Calculated properties

* NaCl-type InAs: r2SCAN meta-GGA (remark: doubtful) density of states within about 0.4 eV of the Fermi energy 0.531 states/eV per atom
* SrMg2Rh (space group R3m), neutral Mg-on-Rh antisite defect, supercell of 32 atoms: rev-vdW-DF2 density of states within about 0.4 eV of the Fermi energy 0.578 states/eV per atom